Calculated properties

tetragonal PtCd2Zn (space group P4/mmm) (uniaxially strained by -2% along [001]) was studied in GGA-PBE, where its density of electronic states g(E) within roughly 0.2 eV on either side of the Fermi level equals 0.340 states/eV per atom and its average Fermi velocity equals 9.757 10⁵ m/s.
Within r²SCAN, tetragonal ReMoO6 (space group P4/mmm) (under biaxial strain of +1% in the (001) plane) is found to have a density of electronic states g(E) within roughly 0.2 eV on either side of the Fermi level of 0.160 states/eV per atom, a strain energy of 5.772 meV atom⁻¹ and a mean in-plane stress (negative in compression) of 6.516 GPa.
Within GGA-PBEsol, cubic MnRhCd2 (space group Fm-3m) is found to have a density of electronic states g(E) within roughly 0.2 eV on either side of the Fermi level of 0.558 states/eV per atom, an average Fermi velocity of 4.706 10⁵ m/s, a spin polarization P close to the Fermi level of -29.75 % and a maximum site-projected spin moment of 3.479 μ_B.
Within PBE+D3(BJ), 1T-TaSe2 (space group P-3m1) is found to have a density of electronic states g(E) within roughly 0.2 eV on either side of the Fermi level of 0.488 states/eV per atom and an average Fermi velocity of 5.664 10⁵ m/s.
Within GGA-PBEsol, trigonal PdAgCuSb (space group P3m1) is found to have a density of electronic states g(E) within roughly 0.2 eV on either side of the Fermi level of 0.405 states/eV per atom, an isotropically averaged Drude plasma energy of 6.715 eV, an ωp (basal plane) of 6.902 eV, an intraband plasma energy for polarisation parallel to the c axis of 6.326 eV, a bulk resistivity × MFP, directional mean of 9.888 10⁻¹⁶ Ω m² and a ρ0λ within the basal plane of 9.099 10⁻¹⁶ Ω m².
tetragonal PbZnTe2 (space group I4/mcm) was studied in LDA, where its density of electronic states g(E) within roughly 0.2 eV on either side of the Fermi level equals 0.509 states/eV per atom.
hexagonal ThZn2 (space group P6/mmm) was studied in GGA-PBEsol, where its density of electronic states g(E) within roughly 0.2 eV on either side of the Fermi level equals 0.998 states/eV per atom, its polycrystalline shear modulus in the Voigt-Reuss-Hill approximation equals 39.81 GPa, its VRH Young's modulus equals 103.4 GPa, its C11 equals 165.4 GPa, its C12 equals 51.21 GPa and its C13 equals 69.56 GPa.
monoclinic HfTa2Mo2C5 (space group C2/m) (strained +1.5% in shear between [100] and [010]) was studied in WC, where its density of electronic states g(E) within roughly 0.2 eV on either side of the Fermi level equals 0.296 states/eV per atom.